DFT results

Crystal & Space group & System & Theory & Remark & ¹⁷⁷Hf principal hyperfine coupling constant (smallest in magnitude) [MHz] & Hafnium-177 hyperfine interaction tensor eigenvalue with the middle absolute value [MHz] & ¹⁷⁷Hf principal hyperfine coupling constant (largest in magnitude) [MHz] \\
\hline
monoclinic HfO$_2$ & P2$_1$/c, #14 & N$_{O}$-In$_{Hf}$ associate, charge +3, spin 1/2, on the O site with 3 Hf at a mean 2.08 Å, about C1 symmetry, nucleus: Hf with 6 O at 2.06 to 2.16 Å and 1 N at 2.43 Å, 2.43 Å from the atom with the most spin & hybrid DFT (HSE06) & the isotropic part lacks core polarization & -7.60 & -7.82 & -10.1 \\